{"formula": "MnP-type PtGe", "sg": "Pnma", "case": "(100) surface, 8.6 Å film", "xc": "PBE", "E_vac − E_F [eV]": 4.8}
{"formula": "Ni(111) surface", "case": "10.2 Å film", "xc": "PBE", "E_vac − E_F [eV]": 5.0, "observed": "work function 5.35 eV (fcc, single crystal, (111) face, photoemission)"}
{"formula": "orthorhombic SnCuNi2(100) surface", "sg": "Ama2, no. 40", "case": "6.4 Å film", "xc": "PBEsol", "E_vac − E_F [eV]": 4.7}
{"formula": "orthorhombic TiSi(010) surface", "sg": "Cmmm, no. 65", "case": "4.1 Å film", "xc": "PBE", "E_vac − E_F [eV]": 3.4}
{"formula": "CrB-type SrSi(100) surface", "case": "9.6 Å film", "xc": "PBE", "E_vac − E_F [eV]": 3.2}
{"formula": "fcc Ru(111) surface", "case": "15.2 Å film", "xc": "r2SCAN+rVV10", "E_vac − E_F [eV]": 5.0, "observed": "Ru (P63/mmc): work function 4.8 eV (approximate)"}
{"formula": "PtNi2", "sg": "Immm", "case": "(001) surface, 15.5 Å film", "xc": "PBEsol", "E_vac − E_F [eV]": 4.7}
{"formula": "CuPt", "case": "(11-20)-oriented film, about 10 Å thick ({110} on the underlying cubic axes)", "xc": "RPBE", "E_vac − E_F [eV]": 4.7}
{"formula": "orthorhombic Mo5Ta(010) surface", "sg": "Cmmm, no. 65", "case": "20.2 Å film", "xc": "PBEsol", "E_vac − E_F [eV]": 4.6}
{"formula": "NbWS2Se2", "case": "sheet", "xc": "PBEsol", "remark": "doubtful", "E_vac − E_F [eV]": 5.8}
{"formula": "C40 TaSi2(0001) surface", "case": "4.4 Å film", "xc": "PBEsol", "E_vac − E_F [eV]": 4.4, "observed": "TaSi2 (P6222): work function 4.71 eV (298 K)"}
{"formula": "rhombohedral NiPd(11-20) surface", "sg": "R-3m, no. 166", "case": "8.1 Å film", "xc": "PBE", "E_vac − E_F [eV]": 4.7}
{"formula": "θ-TaN(11-20) surface", "case": "5.9 Å film", "xc": "PBEsol", "E_vac − E_F [eV]": 4.4, "observed": "TaN (phase not stated): work function 4.3 eV (film, approximate, gate metal)"}
{"formula": "monoclinic TaHfS2Te2", "sg": "P2/m, no. 10", "case": "freestanding sheet, 1 layer", "xc": "PBE", "E_vac − E_F [eV]": 4.6}
{"formula": "hexagonal Al2La2I(11-20) surface", "sg": "P6_3/mmc, no. 194", "case": "6.5 Å film", "xc": "PBEsol", "E_vac − E_F [eV]": 3.4}
{"formula": "monoclinic W3Ge2Si4(010) surface", "sg": "C2/m, no. 12", "case": "4.6 Å film", "xc": "PBEsol", "E_vac − E_F [eV]": 4.6}